We ran r2SCAN+rVV10 on WRh3As5 (P21/m) and found that its ΔE_f is -0.40 eV per atom. When CaNiIn2O5 (Pbam) is calculated with r2SCAN+U, the ΔE_f is -2.04 eV per atom. We ran r²SCAN on PdHf2O5 (P21/c) and found that its ΔE_f is -2.87 eV per atom. When Zr3Cu5 (P21) is calculated with r²SCAN, the ΔE_f is -0.13 eV per atom. We ran HSE on rhombohedral LaCuO3 and found that its ΔE_f is -2.00 eV per atom. When Tb2Mo2Fe15 (R-3m) is calculated with r²SCAN, the ΔE_f is 0.03 eV per atom. We ran r2SCAN+rVV10 on YInMo3O8 (R-3m) and found that its ΔE_f is -2.33 eV per atom. We ran r²SCAN on Sr2SnWO6 (P63/mcm) and found that its ΔE_f is -2.37 eV per atom.